Simulation summary

Ir3Si (space group I4/mcm), (001) biaxial strain, ε = +1.5% by PET-OMAD-S (machine-learned potential) => energy relative to the unstrained cell 9.109 meV/atom, mean in-plane stress, positive in tension 6.831 GPa
tellurantimony (Sb2Te3), +3.38% shear, axes [1-100] and [0001] by SCAN+rVV10 => energy relative to the unstrained cell 2.519 meV/atom, shear stress 0.682 GPa
CdZnSr4Si4O2S12 (space group P-4), ε_[100] = +2%, uniaxial by PBEsol => energy relative to the unstrained cell 1.703 meV/atom, uniaxial stress, positive in tension 1.229 GPa
high-temperature BaSiO3, (001) biaxial strain, ε = +2.4% by PET-OMAD-S (machine-learned potential) => energy relative to the unstrained cell 6.844 meV/atom, mean in-plane stress, positive in tension 2.761 GPa
Bi2SbTe3 (space group P-3m1), -4.5% [0001] uniaxial strain, lateral dimensions fixed by PET-OMat-S+D3(BJ) (machine-learned potential) => energy relative to the unstrained cell 10.43 meV/atom, uniaxial stress, positive in tension -2.487 GPa
Pb4Ge3Sn (space group Cmm2), +3% biaxial (100) strain at constant perpendicular cell length by PBEsol (remark: doubtful) => energy relative to the unstrained cell 15.02 meV/atom
CSe2 (space group P4_2/mnm), +1.5% shear, axes [110] and [001] by r²SCAN+D3(BJ) => energy relative to the unstrained cell 0.085 meV/atom, shear stress 0.054 GPa
Ga2In (space group I4/mmm), (001) biaxial strain, ε = +3% by r2SCAN (remark: doubtful: the k-mesh, or the interpolation on it, may be too coarse) => energy relative to the unstrained cell 9.863 meV/atom, mean in-plane stress, positive in tension 2.103 GPa
Ni3CoHf4Ge4 (space group I-42m), +2% biaxial (001) strain at constant perpendicular cell length by r2SCAN (remark: doubtful) => energy relative to the unstrained cell 12.57 meV/atom
RuMnV4 (space group P4/mmm), +1.5% shear, axes [100] and [001] by PET-MAD-S 1.6 (machine-learned potential) => energy relative to the unstrained cell 0.728 meV/atom, shear stress 1.190 GPa
FePd4Ni4 (space group C2/m), +2% biaxial strain in the (100) plane, other dimensions held by SevenNet-l3i5 (machine-learned potential) => energy relative to the unstrained cell 13.47 meV/atom, mean in-plane stress, positive in tension 7.869 GPa
Cu2Fe (space group Fmmm), +1.5% biaxial (001) strain at constant perpendicular cell length by EAM (force field) (remark: not the ground state) => energy relative to the unstrained cell 4.310 meV/atom, mean in-plane stress, positive in tension 3.679 GPa
Zn2CuBa (space group Cmcm), (100) biaxial strain, ε = +2% by r2SCAN => energy relative to the unstrained cell 4.317 meV/atom, mean in-plane stress, positive in tension 1.492 GPa
Sn2SeTe, sheet, -2.4% biaxial strain in its plane by r²SCAN-L => energy relative to the unstrained cell 10.60 meV/atom, mean in-plane stress, positive in tension -3.019 N/m
RhYH6 (space group R-3m), ε_[0001] = -2%, uniaxial by PBEsol => energy relative to the unstrained cell 1.091 meV/atom, uniaxial stress, positive in tension -2.225 GPa
NbAs2 (space group C2/m), (001) biaxial strain, ε = +2.4% by PET-OMat-S (machine-learned potential) => energy relative to the unstrained cell 14.65 meV/atom, mean in-plane stress, positive in tension 4.851 GPa
XeF4 (space group I4/m), +1.5% shear strain between [001] and [110] by r²SCAN+D3(BJ) => energy relative to the unstrained cell 0.058 meV/atom, shear stress 0.081 GPa
CdZnFr2As2 (space group P-6m2), (0001) biaxial strain, ε = +1.5% by PBEsol => energy relative to the unstrained cell 4.140 meV/atom, mean in-plane stress, positive in tension 1.324 GPa
Pt4Ba2GeSb3 (space group P-4m2), (110) biaxial strain, ε = +2.4% by MACE-MPA-0 (machine-learned potential) => energy relative to the unstrained cell 6.915 meV/atom, mean in-plane stress, positive in tension 1.866 GPa
Zr2CuSb3 (space group P-4m2), (001) biaxial strain, ε = +1% by SevenNet-l3i5 (machine-learned potential) => energy relative to the unstrained cell 1.208 meV/atom, mean in-plane stress, positive in tension 0.768 GPa
C14H4S12 (space group P-1), +2.4% biaxial (010) strain at constant perpendicular cell length by rVV10 => energy relative to the unstrained cell 2.269 meV/atom, mean in-plane stress, positive in tension 0.926 GPa
ZnHg2Cd2Se3S2 (space group Cm), (100) biaxial strain, ε = -1% by PET-OMat-S (machine-learned potential) => energy relative to the unstrained cell 1.231 meV/atom, mean in-plane stress, positive in tension -0.730 GPa
Al2InSc3N6 (space group Amm2), ε_[010] = +1.2%, uniaxial by PBEsol => energy relative to the unstrained cell 1.218 meV/atom, uniaxial stress, positive in tension 3.374 GPa
LiCuZnHfS4 (space group P222), +2% uniaxial strain along [010], other dimensions held by PET-MAD-S 1.6 (machine-learned potential) => energy relative to the unstrained cell 1.847 meV/atom, uniaxial stress, positive in tension 1.430 GPa
Pd3Pt3Y2 (space group Pmmm), (001) biaxial strain, ε = +2% by SevenNet-0 (machine-learned potential) => energy relative to the unstrained cell 5.836 meV/atom, mean in-plane stress, positive in tension 2.515 GPa
InScNa2Cl6 (space group R3), ε_[1-100] = +2.25%, uniaxial by PBEsol => energy relative to the unstrained cell 0.581 meV/atom, uniaxial stress, positive in tension 0.363 GPa
AlGa2N2P (space group Imm2), (010) biaxial strain, ε = +1% by PET-MAD-S 1.6 (machine-learned potential) => energy relative to the unstrained cell 2.399 meV/atom, mean in-plane stress, positive in tension 2.817 GPa
antipolar orthorhombic HfO2, +2% [100] uniaxial strain, lateral dimensions fixed by PBEsol => energy relative to the unstrained cell 5.081 meV/atom, uniaxial stress, positive in tension 7.921 GPa
Pb7STe6 (space group C2/m), +0.5% biaxial strain in the (001) plane by SevenNet-0 (machine-learned potential) => energy relative to the unstrained cell 0.360 meV/atom, mean in-plane stress, positive in tension 0.336 GPa
Ga2Mg2S5 (space group P-3m1), (0001) biaxial strain, ε = +2% by BEEF-vdW => energy relative to the unstrained cell 6.561 meV/atom, mean in-plane stress, positive in tension 2.525 GPa
CrB-type ScSi, (100) biaxial strain, ε = +1% by PET-OMAD-S (machine-learned potential) => energy relative to the unstrained cell 2.052 meV/atom, mean in-plane stress, positive in tension 1.980 GPa
Zn2SiO4-V (space group Imma), +1.5% biaxial strain in the (001) plane by r2SCAN => energy relative to the unstrained cell 3.639 meV/atom, mean in-plane stress, positive in tension 3.869 GPa